DFT results

NaBaAlS3 [Pnma], at 300 K by DFT-r2SCAN -> median free path (heat carriers) 8.0 nm, median speed (heat carriers) 2.1 km/s, median lifetime (heat carriers) 3.5 ps